an SnS-type monolayer of SnTe, at +4% biaxial strain, relaxed from a polar start / LDA (remark: not checked against measurements) / lattice parameter (armchair): 4.613 Å / zigzag lattice parameter azz: 4.613 Å / thickness d (outermost atomic plane to outermost atomic plane): 3.00 Å / off-center displacement of the metal ions along the armchair axis: 0.253 Å / in-plane dipole moment per unit area (2D polarization): 219 pC/m / mean effective charge of a metal cation over its polar off-centre shift: 5.7 e
2D SnSe (monolayer, SnS prototype), zigzag strain: +2%, armchair axis: fixed, ions relaxed, initial structure: polar / r²SCAN (remark: not checked against measurements) / lattice parameter (armchair): 4.609 Å / zigzag lattice parameter azz: 4.241 Å / thickness d (outermost atomic plane to outermost atomic plane): 2.89 Å / off-center displacement of the metal ions along the armchair axis: 0.460 Å / in-plane dipole moment per unit area (2D polarization): 338 pC/m / mean effective charge of a metal cation over its polar off-centre shift: 4.5 e